Within PBEsol ΔSCF on r2SCAN+rVV10 geometries, a surface Ru atom (bonded to 9 Ru, and to C of the adsorbate; level with the adsorbate-free surface's top heavy atom) beside reacted Ru(EtCp)2 (rearranged) on uncovered (0001) face of ruthenium (adsorbed at an areal density of 0.99/nm²) (remark: its lab check passed, but had no case like this; other products may be lower) is found to have a core-level Ru 3d5/2 binding energy (from the Fermi level, calibrated to one measured line) of 279.75 eV and a core-level Ru 3d5/2 binding-energy shift (relative to the substrate's own line) of -0.24 eV.